Computed values

With PW91, we obtain for Fe2Pt3 (space group R-3m, #166) (non-spin-polarized) (remark: doubtful: it includes the strain energy of another functional's geometry) an energy relative to the ferromagnetically initialized state of 176.0 meV per Fe atom. With DFT (LDA), we obtain for Fe4HfY (space group F-43m, #216) (non-spin-polarized) (remark: doubtful: it includes the strain energy of another functional's geometry) an energy relative to the ferromagnetically initialized state of 44.63 meV per Fe atom. Calculations on As2CdFeNa2 (space group P-4m2, #115) (AFM stacking of FM (110) layers) with DFT-PBE (remark: doubtful: it includes the strain energy of another functional's geometry) yield an energy relative to the ferromagnetically initialized state of -55.43 meV per Fe atom. With DFT-r2SCAN, we obtain for B27 iron monoboride (AFM stacking of FM (010) layers) (remark: doubtful: it includes the strain energy of another functional's geometry) an energy relative to the ferromagnetically initialized state of 78.03 meV per Fe atom.